DFT results

| compound | space group | method | volume per atom [Å³/atom] |
|---|---|---|---|
| Hf2Co3Ga | P63/mmc | r2SCAN | 14.3 |